Simulation summary

When NiCp2 adsorbed on bare Ru(0001) (non-dissociative adsorption, θ = 0.99 nm⁻²) is calculated with rev-vdW-DF2 (remark: partly dissociated, with a bond stretched by over 18%), the shortest bond from adsorbate Ni to surface Ru is 2.36 Å.
We ran r2SCAN+rVV10 on Al-Ta co-doped m-ZrO₂ (P21/c), 6.25 cat% Al and 6.25 cat% Ta (coherent with the (001) plane of the polar phase at 0% biaxial strain, in its own most stable orientation, one SQS supercell (Zr₂₈Al₂Ta₂O₆₄)) and found that its mean Born effective charge on Al atoms is 3.52 e, its mean Born effective charge on Zr atoms is 5.28 e, its mean Born effective charge on Ta atoms is 6.30 e and its mean Born effective charge on O atoms is -2.62 e.
When Co(CO)₃(NO) on fluorinated α-Al₂O₃(0001) with 15.3 bridging F/nm² (non-dissociative adsorption, θ = 0.73 nm⁻²) is calculated with RPBE-D3//r2SCAN+rVV10 (remark: not checked against measurements), the E_slab+ads − E_slab − E_ads,free is -0.37 eV.
We ran scalar-relativistic CCSD(T) on a pair of neutral Sr and W atoms in vacuum (lowest state found, E(AB) − E(A) − E(B)) (remark: not checked against measurements; lacks spin-orbit coupling, which matters here) and found that its pair interaction energy at an interatomic distance of 1.1 Å is 145.0 eV, its pair interaction energy at an interatomic distance of 1.2 Å is 93.81 eV, its pair interaction energy at an interatomic distance of 1.3 Å is 61.54 eV, its pair interaction energy at an interatomic distance of 1.4 Å is 40.42 eV, its pair interaction energy at an interatomic distance of 1.5 Å is 26.14 eV and its pair interaction energy at an interatomic distance of 1.6 Å is 16.77 eV.
When an O atom (bonded to 4 In at 2.13 to 2.28 Å) in amorphous In₂O₃ (a-In₂O₃) (no defects, quench #2) is calculated with LAK on r2SCAN geometries (remark: such values missed their lab check; a learned potential made the glass), the C_Q (e²qQ/h) of ¹⁷O is -1.51 MHz.
We ran ωB97M-V//r2SCAN+rVV10 on the reaction [C2H3O2]* + HfCl4 → Cl* + [C2H3O2]HfCl3 at a full inhibitor layer of acetic acid (bound by AcOH + NH2* → C2H3O2* + NH3; 4.3 per nm²), less one molecule per cell, on amorphous Si₃N₄ with surface densities of 4.3 NH₂ and 4.3 NH per nm² (slab cell with a surface area of 1.16 nm²) (remark: not checked against measurements; its edge-sharing tetrahedra may be unusually reactive; one patch of a glass that a learned potential made; the slab has a lower form) and found that its ETS relative to the separated reactants is 0.05 eV, its activation energy from the adsorbed state is 2.37 eV, its reaction energy with the products still adsorbed, referenced to the separated reactants is -1.46 eV and its reaction energy including product desorption, relative to the separated reactants is 0.04 eV.
We ran B2GP-PLYP-D3(BJ)//ωB97X-D3(BJ) on the gas-phase dissociative ionization e⁻ + VO2Br → VOBr⁺ + O + 2 e⁻ (remark: not checked against measurements) and found that its thermodynamic energy threshold E_thr at 0 K is 14.55 eV.
We ran HSE06-D3(BJ)//r2SCAN+rVV10 on the reaction Sn* + 4 F* + SiCl4(g) → Sn vacancy + SnF3Cl(g) + SiFCl3(g) at a top Sn atom (originally bonded to 5 O and 1 F) on fluorinated rutile SnO2(110), with 9.3 F per nm² (1.29 nm² cell) (remark: r2SCAN+rVV10 missed its lab check on which materials etch; sensitive to the slab's thickness) and found that its overall reaction energy, normalised to the number of atoms removed is 4.80 eV.
When a Zn atom (bonded to 4 O at 1.88 to 2.02 Å) in amorphous In-Zn-O with In:Zn = 1:3 (no defects, quench #1) is calculated with r2SCAN meta-GGA (remark: such values missed their lab check; a learned potential made the glass), the C_Q(⁶⁷Zn) is -15.2 MHz and the electric field gradient asymmetry parameter is 0.39.
When the loss of O⁻ from IrO₂H₂ on gas-phase electron attachment to leave neutral Ir(O)H₂ is calculated with CCSD(T)//ωB97X-D3(BJ) (remark: not checked against measurements; some of this molecule's thresholds have a large triples correction), the thermodynamic energy threshold E_thr at 0 K is 3.50 eV.
When a Zn atom (bonded to 4 O; 3.75 Å from the defect) at an O vacancy (charge +2; the missing O was bonded to 2 In and 2 Zn; nearest metals Zn at 2.3 Å, In at 2.4 Å, Zn at 2.5 Å, In at 2.6 Å and Zn at 3.0 Å) in amorphous In-Ga-Zn oxide (In:Ga:Zn = 5:1:6) is calculated with r2SCAN meta-GGA (remark: not checked against measurements; a learned potential made the glass; without the cell's charged background, about 0.2 eV higher per unit of positive charge; with the core hole its sign may differ), the ΔEB(Zn 1s, initial state) with respect to the pristine-film Zn average is -0.21 eV and the initial-state ΔBE(Zn 1s) vs. the same atom without the defect is 0.46 eV.
We ran HSE06 on r2SCAN+rVV10 geometries on zinc-blende-type Ga₀.₇₅Sc₀.₂₅N alloyed with B at a cation fraction of 12.5% (no applied stress, one SQS realization with cell contents Ga₃₀Sc₁₂B₆N₄₈) (remark: this method missed its lab check) and found that its calculated energy band gap (counting any defect levels) is 2.92 eV.